trigonal Cs3BiAs2F18 (P-3) by PBEsol+D3(BJ) (remark: doubtful: it includes the strain energy of another functional's geometry) -> ΔH_mix relative to CsAsF6 (R-3) and CsBiF6 (R-3) 4.227 meV per atom